When HfZrSn2O8 [C2/m] is calculated with DFT-PBE, the density ρ is 6.872 g cm⁻³, the avg. NN distance rNN is 2.094 angstrom, the lattice parameter along the a axis is 9.741 angstrom, the cell parameter along the b axis is 6.465 angstrom, the cell parameter along the c axis is 4.873 angstrom and the conventional unit cell angle β is 90.49 deg.
We ran PBE+D3(BJ) on Mo2PS2 [R-3m] and found that its density ρ is 6.042 g cm⁻³, its avg. NN distance rNN is 2.402 angstrom, its lattice parameter along the a axis is 3.120 angstrom, its cell parameter along the c axis is 28.07 angstrom and its mean S-site bond distance (CN = 3) is 2.366 angstrom.
We ran DFT-PBE on ZrHf3O8 [Cmmm] and found that its density ρ is 8.091 g cm⁻³, its avg. NN distance rNN is 2.106 angstrom, its lattice parameter along the a axis is 6.906 angstrom, its cell parameter along the b axis is 6.913 angstrom, its cell parameter along the c axis is 6.489 angstrom and its mean Hf-site bond distance (CN = 6) is 2.107 angstrom.
We ran DFT-PBEsol on Sc2O2Te [I4/mmm] and found that its density ρ is 5.228 g cm⁻³, its avg. NN distance rNN is 2.319 angstrom, its lattice parameter along the a axis is 3.689 angstrom, its cell parameter along the c axis is 11.65 angstrom and its mean Sc-site bond distance (CN = 4) is 2.086 angstrom.
When Ba2PtCdC6 [Fm-3m] is calculated with DFT-PBEsol, the density ρ is 6.728 g cm⁻³, the avg. NN distance rNN is 2.262 angstrom, the lattice parameter along the a axis is 8.644 angstrom and the mean Pt-site bond distance (CN = 6) is 2.030 angstrom.
We ran PBE+D3(BJ) on NbW3S8 [Cmcm] and found that its density ρ is 7.070 g cm⁻³, its avg. NN distance rNN is 2.412 angstrom, its lattice parameter along the a axis is 6.395 angstrom, its cell parameter along the b axis is 11.08 angstrom and its cell parameter along the c axis is 11.95 angstrom.
We ran DFT-PBEsol on TaNbMoP3 [Amm2] and found that its density ρ is 8.495 g cm⁻³, its avg. NN distance rNN is 2.487 angstrom, its lattice parameter along the a axis is 3.265 angstrom, its cell parameter along the b axis is 3.257 angstrom, its cell parameter along the c axis is 17.01 angstrom and its mean Nb-site bond distance (CN = 6) is 2.508 angstrom.
When HfZrTi2S8 [Pmm2] is calculated with DFT-PBEsol, the density ρ is 4.750 g cm⁻³, the avg. NN distance rNN is 2.509 angstrom, the lattice parameter along the a axis is 4.579 angstrom, the cell parameter along the b axis is 6.136 angstrom, the cell parameter along the c axis is 7.738 angstrom and the mean S-site bond distance (CN = 10) is 2.866 angstrom.
When CsCl-type AgI is calculated with PBE+D3(BJ), the density ρ is 7.268 g cm⁻³, the avg. NN distance rNN is 3.266 angstrom, the lattice parameter along the a axis is 3.771 angstrom and the minimum pair distance r_min around Ag sites is 3.266 angstrom. Experimentally, AgI (iodargyrite, P63mc) has a density of 5.683 g/cm³ (X-ray).
We ran DFT-PBEsol on GaInO3 [R3c] and found that its density ρ is 6.981 g cm⁻³, its avg. NN distance rNN is 1.979 angstrom, its lattice parameter along the a axis is 5.268 angstrom, its cell parameter along the c axis is 13.81 angstrom and its mean In-site bond distance (CN = 6) is 2.184 angstrom.
We ran DFT-PBEsol on NaYOS [Pmm2] and found that its density ρ is 2.967 g cm⁻³, its avg. NN distance rNN is 2.329 angstrom, its lattice parameter along the a axis is 3.809 angstrom, its cell parameter along the b axis is 4.246 angstrom, its cell parameter along the c axis is 5.535 angstrom and its mean Na-site bond distance (CN = 4) is 2.556 angstrom.
We ran DFT-PBEsol on rutile-type TaO2 and found that its density ρ is 10.10 g cm⁻³, its avg. NN distance rNN is 2.007 angstrom, its lattice parameter along the a axis is 4.958 angstrom, its cell parameter along the c axis is 2.850 angstrom and its mean Ta-site bond distance (CN = 6) is 2.048 angstrom. When it is measured, the density is 10 g/cm³ (tetragonal, 298 K) and a = 4.709, c = 3.065 Å (tetragonal).
When GaAlBi2 [P-4m2] is calculated with DFT-PBE, the density ρ is 6.388 g cm⁻³, the avg. NN distance rNN is 2.789 angstrom, the lattice parameter along the a axis is 4.566 angstrom, the cell parameter along the c axis is 6.419 angstrom and the mean Bi-site bond distance (CN = 4) is 2.790 angstrom.
We ran DFT-PBEsol on RhAl3 [P4/mmm] and found that its density ρ is 5.077 g cm⁻³, its avg. NN distance rNN is 2.645 angstrom, its lattice parameter along the a axis is 2.843 angstrom, its cell parameter along the c axis is 7.441 angstrom and its mean Rh-site bond distance (CN = 12) is 2.667 angstrom.
We ran DFT-PBEsol on phenacite-type Ge3N4 (relaxed from P63) and found that its density ρ is 5.247 g cm⁻³, its avg. NN distance rNN is 1.837 angstrom, its lattice parameter along the a axis is 8.057 angstrom, its cell parameter along the c axis is 3.084 angstrom and its minimum pair distance r_min around Ge sites is 1.835 angstrom. When it is measured, a = 8.032, c = 3.078 Å (β). When Ge3N4 (rhombohedral, R-3) is measured, the density is 5.25 g/cm³ (pycnometry).
We ran DFT-PBEsol on Ru2GeO [P-6m2] and found that its density ρ is 9.899 g cm⁻³, its avg. NN distance rNN is 2.347 angstrom, its lattice parameter along the a axis is 2.854 angstrom, its cell parameter along the c axis is 13.83 angstrom and its mean Ge-site bond distance (CN = 6) is 2.493 angstrom.
When AuIn [Pm-3m] is calculated with DFT-PBE, the density ρ is 12.02 g cm⁻³, the avg. NN distance rNN is 3.036 angstrom, the lattice parameter along the a axis is 3.506 angstrom and the minimum pair distance r_min around Au sites is 3.036 angstrom.
We ran DFT-PBE on Ti3CoSi3Ge [Pm] and found that its density ρ is 5.146 g cm⁻³, its avg. NN distance rNN is 2.464 angstrom, its lattice parameter along the a axis is 4.959 angstrom, its cell parameter along the b axis is 3.683 angstrom, its cell parameter along the c axis is 6.772 angstrom and its conventional unit cell angle β is 110.3 deg.
When Ga3Al2As4P [R3m] is calculated with DFT-PBE, the density ρ is 4.278 g cm⁻³, the avg. NN distance rNN is 2.450 angstrom, the lattice parameter along the a axis is 4.026 angstrom, the cell parameter along the c axis is 49.26 angstrom and the mean P-site bond distance (CN = 4) is 2.427 angstrom.
When PbSnC2 [P3m1] is calculated with DFT-PBEsol, the density ρ is 8.520 g cm⁻³, the avg. NN distance rNN is 2.209 angstrom, the lattice parameter along the a axis is 3.636 angstrom, the cell parameter along the c axis is 11.92 angstrom and the mean Sn-site bond distance (CN = 4) is 2.202 angstrom.
When Fe6GaBi [P-6m2] (alternating spin-up and spin-down (0001) planes) is calculated with DFT-PBEsol, the density ρ is 10.01 g cm⁻³ and the avg. NN distance rNN is 2.497 angstrom.
When luzonite-type In3GaAs4 [P-43m] (uniaxial strain ε = -1.5% along [110]) is calculated with DFT (LDA), the density ρ is 5.714 g cm⁻³, the avg. NN distance rNN is 2.510 angstrom, the minimum first-shell distance around Ga is 2.453 angstrom, the longest Ga–neighbour distance in the first coordination sphere is 2.462 angstrom and the mean strain normal to the load axis is 0.440 %.
We ran DFT-PBE on In2O [Pn-3m] (remark: doubtful) and found that its density ρ is 6.079 g cm⁻³. Experiment gives In2O (phase not stated) a density of 6.99 g/cm³.
When Ge2ZrSiO6 [P4/mmm] is calculated with DFT-PBE, the density ρ is 4.988 g cm⁻³, the avg. NN distance rNN is 2.011 angstrom, the lattice parameter along the a axis is 3.991 angstrom, the cell parameter along the c axis is 7.536 angstrom and the mean Si-site bond distance (CN = 6) is 1.882 angstrom.
We ran DFT-PBEsol on Pb3Si [P-6m2] and found that its density ρ is 9.807 g cm⁻³, its avg. NN distance rNN is 3.011 angstrom, its lattice parameter along the a axis is 3.351 angstrom, its cell parameter along the c axis is 22.62 angstrom and its mean Pb-site bond distance (CN = 4) is 3.263 angstrom.
We ran DFT-PBEsol on Ni6TaGeSi [P-6] and found that its density ρ is 9.982 g cm⁻³, its avg. NN distance rNN is 2.389 angstrom, its lattice parameter along the a axis is 6.740 angstrom, its cell parameter along the c axis is 2.680 angstrom and its average distance from the Ni site to the atoms in its nearest-neighbour shell is 2.549 angstrom.
We ran DFT-PBEsol on ZrSn2N4 [P21/m] (at p = 5 GPa) and found that its density ρ is 5.984 g cm⁻³, its avg. NN distance rNN is 2.035 angstrom and its mean Zr-site bond distance (CN = 4) is 2.071 angstrom.
We ran DFT-PBEsol on cubic NbC and found that its density ρ is 7.909 g cm⁻³, its avg. NN distance rNN is 2.225 angstrom, its lattice parameter along the a axis is 4.450 angstrom and its mean Nb-site bond distance (CN = 6) is 2.225 angstrom. As measured, it has a density of 7.82 g/cm³ (face-centred cubic) and a = 4.458 Å (fcc).
When ScNbO4 [P21/c] is calculated with DFT-PBEsol, the density ρ is 5.155 g cm⁻³, the avg. NN distance rNN is 1.985 angstrom, the lattice parameter along the a axis is 5.093 angstrom, the cell parameter along the b axis is 5.021 angstrom, the cell parameter along the c axis is 5.106 angstrom and the conventional unit cell angle β is 95.18 deg.
We ran DFT-PBE on Pb2HfRuO6 [C2/m] and found that its density ρ is 9.785 g cm⁻³, its avg. NN distance rNN is 2.139 angstrom, its lattice parameter along the a axis is 9.919 angstrom, its cell parameter along the b axis is 5.742 angstrom, its cell parameter along the c axis is 5.776 angstrom and its conventional unit cell angle β is 125.4 deg.
When Hf2TiSnO8 [P2] is calculated with DFT-PBEsol, the density ρ is 7.797 g cm⁻³, the avg. NN distance rNN is 1.978 angstrom, the lattice parameter along the a axis is 4.776 angstrom, the cell parameter along the b axis is 5.672 angstrom, the cell parameter along the c axis is 5.123 angstrom and the conventional unit cell angle β is 90.60 deg.
We ran DFT-PBE on Cr2MoN3 [P-62c] (remark: doubtful) and found that its density ρ is 7.479 g cm⁻³.